First-principles data

amorphous ternary oxide containing indium and zinc in a mole ratio of 1 to 2, In atom (bonded to 6 O; 3.50 Å from the defect) at an O vacancy holding two H (charge 0; as two H on metals; the missing O was bonded to 1 In and 3 Zn; nearest metals Zn at 1.8 Å, In at 1.8 Å, Zn at 2.2 Å, Zn at 2.7 Å and In at 3.2 Å) by LAK on r2SCAN geometries (remark: such values missed their lab check, which had only other elements; a learned potential made the glass; the sign means little, as η is near 1) -> C_Q(¹¹⁵In) -105 MHz
amorphous ternary oxide containing indium and gallium in a mole ratio of 1 to 1, In atom (bonded to 5 O; 2.46 Å from the defect) at an O vacancy (charge 0; the missing O was bonded to 3 In and 1 Ga; nearest metals Ga at 1.5 Å, In at 2.0 Å, In at 2.4 Å, In at 2.5 Å and Ga at 3.5 Å) by HSE06 on r2SCAN geometries (remark: such values missed their lab check, which had only other elements; a learned potential made the glass) -> C_Q(¹¹⁵In) -341 MHz